Formula  Space group  Theory  Volume [Å³/atom]
Mg2O3Zn  Immm  OFR2  9.4